Simulation summary

r2SCAN meta-GGA gives EuPt<sub>2</sub>Sb<sub>2</sub> (space group P4/nmm) an energy of formation of -0.86 eV/atom.
GGA-PBE gives Nb<sub>2</sub>FeP<sub>3</sub> (space group R-3c) an energy of formation of -0.62 eV/atom.
r2SCAN meta-GGA predicts that YPd<sub>2</sub>Ga<sub>3</sub> (space group P6/mmm) has an energy of formation of -0.79 eV/atom.
r2SCAN+U gives divanadium trioxide (V<sub>2</sub>O<sub>3</sub>) (space group P-1) an energy of formation of -2.29 eV/atom. Experimentally, V2O3 (R-3c) has a formation enthalpy of -1213 kJ/mol, or -2.514 eV/atom (298 K).
r2SCAN meta-GGA predicts that Y2NiPd3In2 (space group P-4m2) has an energy of formation of -0.73 eV/atom.
r2SCAN meta-GGA predicts that Zr<sub>3</sub>CdAl<sub>3</sub> (space group P-6m2) has an energy of formation of -0.33 eV/atom.
r2SCAN meta-GGA predicts that CrNi<sub>3</sub>B<sub>4</sub> (space group Pmc2<sub>1</sub>) has an energy of formation of -0.26 eV/atom.
r2SCAN+U predicts that CsNiAsO<sub>4</sub> (space group R-3) has an energy of formation of -1.66 eV/atom.
HSE06 hybrid DFT gives CaCdO2 (space group Cmmm) an energy of formation of -2.04 eV/atom.
GGA-PBE gives Ca2LaPt (space group Pnma) an energy of formation of -0.59 eV/atom.
r2SCAN meta-GGA predicts that lithium borofluoride (LiBF<sub>4</sub>) (space group C222<sub>1</sub>) has an energy of formation of -3.17 eV/atom. In experiments on LiBF4 (P3121), the formation enthalpy is -1876 kJ/mol (298 K).
r2SCAN meta-GGA predicts that LiSc<sub>5</sub>S<sub>8</sub> (space group C2/m) has an energy of formation of -2.11 eV/atom.
r2SCAN+U predicts that Ni3Fe2O6 (space group C2/m) has an energy of formation of -1.39 eV/atom.
r2SCAN meta-GGA predicts that Th3Mn2Co3Al (space group Amm2) has an energy of formation of -0.22 eV/atom.
r2SCAN+U gives K<sub>2</sub>MoBr<sub>6</sub> (space group I4/m) an energy of formation of -1.30 eV/atom.
r2SCAN meta-GGA predicts that PtZnGa (space group I4/mmm) has an energy of formation of -0.56 eV/atom.
HSEsol predicts that Mg3Hg2Se5 (space group I-4m2) has an energy of formation of -0.97 eV/atom.
r2SCAN meta-GGA predicts that Ti<sub>3</sub>AsH (space group Cmcm) has an energy of formation of -0.72 eV/atom.
r2SCAN meta-GGA predicts that MoOs<sub>3</sub>Si<sub>2</sub> (space group P4/mmm) has an energy of formation of -0.26 eV/atom.
r2SCAN meta-GGA gives Li<sub>6</sub>Dy<sub>4</sub>S<sub>9</sub> (space group R3m) an energy of formation of -1.97 eV/atom.
r2SCAN meta-GGA gives NaLiGd<sub>2</sub>O<sub>4</sub> (space group P2<sub>1</sub>) an energy of formation of -2.99 eV/atom.
r2SCAN+rVV10 predicts that Na<sub>2</sub>CdSe<sub>2</sub> (space group Cmc2<sub>1</sub>) has an energy of formation of -1.07 eV/atom.
r2SCAN+U gives ScZrVF<sub>9</sub> (space group P2/m) an energy of formation of -3.77 eV/atom.
r2SCAN+U gives FeVO4 (space group I-4) an energy of formation of -2.01 eV/atom. Experiment gives FeVO4 (P-1) a formation enthalpy of -277.72 kcal/mol (298 K).